Computed values

With ωB97M-V without VV10//ωB97X-D3(BJ), we obtain for gaseous InPhCl2 (name: dichloro(phenyl)indium) (remark: not checked against measurements) an average static electronic dipole polarizability of 20.0 Å^3.
Calculations on the etch step (*O)2SiF2 + HF(g) + H2O(g) → (*O)SiF3 + *OH + H2O(g) (HF breaking the Si-O back bond, with H2O as the proton's relay; once the site has reacted with 1 HF) on hydroxylated low-cristobalite SiO$_{2}$(101) with 4.9 non-geminal silanols per nm² (surface area of 1.63 nm² per cell) with r2SCAN+rVV10 (remark: not checked against measurements) yield a ΔE$_{co}$-ads of the two molecules prior to reaction (negative means binding) of -1.32 eV, a ΔE$_{rxn}$ (separated reactants → separated products) of -0.43 eV, a reaction energy ΔE = E(separated products) − E(separated reactants), best site found of -0.50 eV, an energy of the adsorbed product state with respect to the separated reactants of -1.08 eV and a desorption energy of the product molecule of 0.65 eV.
Calculations on the reaction Ru(acac)2* → Ru(CH3C(O)CC(CH3)O)(acac)* + H* on Ru/Si-terminated CsCl-type RuSi(110) (acac: acetylacetonate) with harmonic transition-state theory on r2SCAN+rVV10//rev-vdW-DF2 (remark: the same calculation in rev-vdW-DF2 missed its lab check on barriers) yield a log10 k$_{fwd}$ (s⁻¹) at 200 °C of -8.4, a log10 k$_{fwd}$ (s⁻¹) at 300 °C of -4.7, a log10 k$_{fwd}$ (s⁻¹) at 400 °C of -2.0 and a log10 of the backward rate constant in site⁻¹ s⁻¹ at 300 °C and unit coverages of -2.0.
With transition-state theory on rev-vdW-DF2//r2SCAN+rVV10, we obtain for the reaction [C4H9S]* + Ru(EtCp)2 → EtCp* + [C4H9S]Ru(EtCp) (Ru(EtCp)2 = bis(ethylcyclopentadienyl)ruthenium) at a full inhibitor layer of butanethiol (bound by BuSH + OH* → C4H9S* + H2O; 3.1 per nm²), less one molecule per cell, on a-Ta$_{2}$O$_{5}$ slab with 4.7 surface OH per nm² (cell footprint 1.27 nm², gas pressure set to 10 Pa) (remark: not checked against measurements; from a constrained structure, not a true saddle; one patch of a glass that a learned potential made; the products lie above the transition state; the slab has a lower form; with estimated vibrations) a log10 k$_{fwd}$ (k$_{fwd}$ in s⁻¹, adsorbed reactant) at 250 °C of -10.6.
With PBEsol + Kubo-Greenwood, we obtain for fluorine atoms randomly occupying ruthenium lattice sites in RuAl (ruthenium aluminide) in Pm$\bar{3}$m, #221 (concentration 6% on the ruthenium sublattice, 2.8 per 100 sites overall, frozen ions, orientationally averaged) (remark: not checked against measurements; many defects may have changed form on relaxing) a residual resistivity ρ$_{0}$ of 30.9 micro-ohm cm and a concentration-normalised residual resistivity of the defects of 11 μΩ cm per % of sites.
Calculations on the Σ67 (337)[1-10] symmetric tilt grain boundary in fluorite NiSi2 with RPBE (remark: not checked against measurements; a lower structure may exist; may depend on the cell's size) yield a W$_{sep}$ (work of separation) of 1.57 J/m2.
Calculations on Al-substituting Ru at the [001] symmetric tilt Σ5 (310) grain boundary in CsCl-type IrAl (area per solute atom of 0.85 nm²) with PBEsol (remark: not checked against measurements) yield a change in ideal work of separation per segregant atom, Rice-Wang thermodynamic model, segregant at its most favourable site on either fracture surface (negative if embrittling) of 1.13 eV.
With LDA, we obtain for a rutile cell of 16 TiO$_{2}$ formula units with 2 Ti replaced with Al and 1 O atom removed (lowest arrangement found, (110) film strained 50% of the way to the lattice of SnO2, space group Cm, the ideal rutile cell's axes a ≤ b, single domain at 0 K and fixed strain) (remark: the same calculation in r2SCAN+rVV10 missed its lab check; the rutile cell can't hold a distortion that may lower it; for one orientation of the dopants; the cell is polar, so this may be a frozen ferroelectric's response; undoped rutile TiO2 comes out much too soft) a ⟨ε$_{s}$⟩ of 136, a static relative permittivity along the film normal of 41.6, a static dielectric tensor component ε$_{aa}$ of 121, a static ε$_{r}$ along b of 121 and a static dielectric tensor component ε$_{cc}$ of 166.
With r2SCAN+rVV10 with HSE06 band edges, we obtain for Y on B's site in h-BN in P63/mmc a highest stable charge q of 1 e and a lowest thermodynamically stable charge state of -1 e.
With harmonic transition-state theory on RPBE//rev-vdW-DF2, we obtain for the surface reaction HCOOH_ads → COOH_ads + H_ads on Mo(110) with 2.7 × 10¹⁴ cm⁻² of preadsorbed CH$_{2}$CHCH$_{2}$ (in-plane cell area 1.12 nm²) (remark: any barrier to entering the layer is left out) a log10(reaction probability per collision from the gas) at 300 °C, site blocking by the layer ignored of -3.1.
With PBE0-D3(BJ)/SMD//B3LYP-D4 with no outer waters, we obtain for the aqueous conversion of [Cd(NH2OH)2(H2O)5]²⁺ (distorted pentagonal bipyramidal, singlet, ligand bound by 1 O on N and 1 amine N, protonated at O on N and amine N) to [Cd(NH2OH)2(H2O)4]²⁺ (octahedral, singlet, ligand bound by 2 amine N, protonated at O on N ×2) (balanced by liquid water; ligand, in any protonation state: hydroxylamine) (remark: not checked against measurements) a change in standard Gibbs free energy at 25 °C of -5.5 kJ/mol.
With optB86b-vdW on r2SCAN geometries, we obtain for $\mathrm{Al_{i}}$ in NbN (niobium nitride) in P$\bar{6}$m2, #187 (remark: not checked against measurements) an E$_{sol}$(Al) vs. bulk Al of 7.62 eV.
With HSE06-D3(BJ) on r2SCAN+rVV10 geometries, we obtain for one HF molecule + free-standing holey graphene (six-atom ring vacancy, 6 rim atoms each decorated with a single H) (remark: r2SCAN+rVV10 missed its lab check on the few such cases measured; partly strain, at r2SCAN+rVV10's lattice constant) a ΔE (free gas → permeation TS) of 0.82 eV and an energy barrier E$_{b}$ for crossing the membrane from the physisorption well of 0.99 eV.
Calculations on single Co atom on freestanding 1T-ZrS$_{2}$ monolayer with one S vacancy in the top S layer (as-landed position, atom supplied from below) with r2SCAN+rVV10 yield a net Bader charge of Co of -0.01 e, a shortest Co–S distance d$_{min}$ of 2.14 angstrom and a shortest Co–Zr distance d$_{min}$ of 2.66 angstrom.
With rev-vdW-DF2//r2SCAN+rVV10, we obtain for the reaction La(CO)* + CO(g) → La(CO)2* at a top La atom (originally bonded to 8 Cl) on LaCl3(10-10) (1.96 nm² cell) (remark: not checked against measurements; a state may be metastable) an energy change on ligand uptake of -0.07 eV.
Calculations on the second transition state in the aqueous cleavage of the Si-Br bond of SiH2(SiH3)-Br (a cluster model of silicon after a halogen's etch) by water (helped by HF) (3 further explicit waters, etchant at 1 mol/L, associative path; at this point: Si-Br breaks and 2 H transfers) with ωB97M-V/SMD//B3LYP-D4 yield a Wiberg bond order (WBO) of the silicon–bromine bond to the leaving group of 0.25, an IAO charge on the central Si atom of 0.73 e and an IAO charge on the leaving Br of -0.71 e.
Calculations on interstitial Cl in Si2N2O in Cmc21 (in the lowest form on its migration path) with DD-r2SCAN (remark: not checked against measurements) yield a relaxation volume for q = -1, E$_{F}$ at the VBM of 15.9 Å^3 and a relaxation volume in charge state -1 with the Fermi level at the conduction band minimum of 5.8 Å^3.
Calculations on gaseous In(vinyl)2 (name: divinylindium) with ωB97M-V//ωB97X-D3(BJ) yield an indium 5p content of the orbital vacated by vertical electron removal of 41 %, an indium 5s content of the orbital vacated by vertical electron removal of 26 %, a carbon 2p content of the orbital vacated by vertical electron removal of 18 %, a carbon 2s content of the orbital vacated by vertical electron removal of 5 %, a vacated-MO fraction outside the free atoms' occupied AO shells (vertical ionization) of 6 % and a root-mean-square (RMS) radius of the orbital from which the electron is removed in vertical ionization of 2.0 angstrom.
Calculations on Cl_1 on Ni(111) with r2SCAN+rVV10 (remark: not checked against measurements) yield an adatom binding energy relative to the free atom (negative = bound) of -3.964 eV.
With transition-state theory on r2SCAN-D4//PBE0-D3(BJ), we obtain for the gas-phase reaction Ta(NtBu)(NEt2)3 + H2O → Ta(NtBu)(NEt2)2(OH) + HNEt2 (remark: not checked against measurements; the reactants first form a complex; the barrier from the reactants' complex may be much higher) a decadic logarithm of the rate per molecule (s⁻¹) at T = 200 °C with 100 Pa of the co-reactant of 2.9, a decadic logarithm of the rate per molecule (s⁻¹) at T = 300 °C with 100 Pa of the co-reactant of 2.7 and a decadic logarithm of the rate per molecule (s⁻¹) at T = 400 °C with 100 Pa of the co-reactant of 2.5.
Calculations on antipolar o-ZrO$_{2}$ (Pbca) with 6.25% of cation sites occupied by Sc and 6.25% by Ta (fully relaxed, single Zr$_{28}$Sc$_{2}$Ta$_{2}$O$_{64}$ SQS) with HSE06 on r2SCAN+rVV10 geometries (remark: not checked against measurements) yield a HOMO energy relative to the polar Pca2_1 phase, anion-aligned of -0.13 eV and a conduction band minimum relative to that of the polar Pca21 phase (aligned at the anions) of -0.16 eV.
Calculations on N2H4 adsorbed on AlN(0001), with NH2 on three in four of the top Al atoms and NH3 on the rest (coverage 1.00 per nm², intact) with r2SCAN+rVV10 (remark: not checked against measurements; the slab has an unscreened polarization field) yield a ΔE$_{ads}$ (negative means binding) of -0.39 eV.
With PBEsol, we obtain for monoclinic HfO$_{2}$, space group P21/c, doped with indium (6.25% of cation sites) and containing 1.56% compensating oxygen vacancies (film constrained in plane to the (111) net of the polar phase, biaxially strained by -2%, own lowest-energy orientation, alloy modeled by one Hf$_{30}$In$_{2}$O$_{63}$ SQS) (remark: not checked against measurements; the monoclinic phase is strongly distorted) a minimum pseudocubic lattice parameter of 5.029 angstrom, a median of the three pseudocubic lattice parameters of 5.144 angstrom and a max(a$_{pc}$, b$_{pc}$, c$_{pc}$) of 5.340 angstrom.
With PBEsol on r2SCAN+rVV10 geometries, we obtain for Y in place of Hf paired with a vacancy of O at the head-to-tail 90° domain wall on (011) in polar orthorhombic (Pca21) HfO2 (a twin that exchanges b and c, by the operation (a,c,b), charge +1, defect at (0.5, 0, 0.5) and (0.25, -0.25, 0.75) of the non-polar parent's cell, 3-fold O site, one defect per 74 Å² of wall, wall moving with oxygen staying in its cation tetrahedron) (remark: not checked against measurements; the periodic cell distorts the wall's potential step; the wall slides freely from some places; only estimated from the clean wall's barrier; uncorrected for its images' field, which can attract the wall) an overall DW propagation barrier across the defect site (easier direction) of 0.960 eV and a ΔE$_{barrier}$ for the DW to pass the defect, overall, harder direction of 1.057 eV.